First-principles data

When the neutral N vacancy (V_N) in tungsten mononitride (WN) (No. 194) (32-atom cell) is calculated with r2SCAN meta-GGA, the mean density of states in a window of roughly ±0.4 eV centred on E_F is 0.331 states/eV per atom. When a (112̄0)-oriented surface of Si₂CGe (No. 156) (6.8 Å film) is calculated with DFT (PBE) (remark: doubtful: it includes the strain energy of another functional's geometry), the E_surf is 0.29 J/m^2. We ran DFT (PBE) on the neutral S vacancy (V_S) in thallium bismuth sulfide (TlBiS₂) (No. 166) (28-atom cell, from the pure elements) (remark: doubtful) and found that its formation energy is 1.57 eV. When zinc-blende SiGe (F-43m) is calculated with DFT (PBE), the cell volume per atom is 22.1 Å^3/atom. When LiAlSiGeO₆ (No. 5) is calculated with DFT (PBE), the formation energy is -2.43 eV per atom. We ran DFT (PBEsol) on a (001)-oriented slab of nickel monosilicide (NiSi) (about 11 Å thick, with Ge for the outermost Si) and found that its work function φ is 4.56 eV. We ran optB88-vdW on a (110)-oriented surface of W-Mo compound WMo₂ (No. 139) (4.4 Å film) (remark: doubtful: it includes the strain energy of another functional's geometry) and found that its E_surf is 3.03 J/m^2. We ran HSE06@PBE on a (001)-oriented surface of NaSb (sodium antimonide) (No. 14) (5.5 Å film) and found that its VBM depth below vacuum is 3.94 eV. We ran r2SCAN meta-GGA on a (010)-oriented surface of nickel trialuminide (NiAl₃) (No. 11) (7.2 Å film) (remark: doubtful) and found that its mean density of states in a window of roughly ±0.2 eV centred on E_F is 0.490 states/eV per atom. We ran DFT (PBEsol) on a (001)-oriented surface of CrB-type YbSi (11.5 Å film) and found that its E_surf is 1.02 J/m^2. When a substitutional Si impurity at the N site (Si_N) (site 3 of 4) in ordered In₀.₇₅Al₀.₂₅N (No. 8) (1 in 16) is calculated with DFT (PBEsol) (remark: doubtful), the total spin moment m_s of the cell is 0.092 μB and the maximum local spin moment is 0.017 μB. We ran revPBE on a sheet of MoTeSe (remark: doubtful: it includes the strain energy of another functional's geometry) and found that its mixing energy relative to isostructural MoTe₂ and MoSe₂ sheets is -51.21 meV atom⁻¹.